Simulation summary

crystal & symmetry & case & functional & formation energy of a 5 nm nanoparticle from MLIP-relaxed slabs (no DFT relaxation) [eV/atom] \\
\hline
Mg$_5$Ti$_2$Nb$_2$C$_3$O$_6$ & P$\bar{3}$m1, no. 164 & - & r2SCAN, with faces that a learned potential relaxed and DFT didn't & -2.073 \\
ScV$_2$O$_4$ & I4$_1$/amd, no. 141 & - & r2SCAN, with faces that a learned potential relaxed and DFT didn't & -2.820 \\
Nd2MgNi2 & P4/mbm & face: (0 0 1) & r2SCAN, with faces that a learned potential relaxed and DFT didn't & -0.043 \\
ScGeCl & P4/nmm, no. 129 & - & r2SCAN+rVV10, with faces that a learned potential relaxed and DFT didn't & -1.316 \\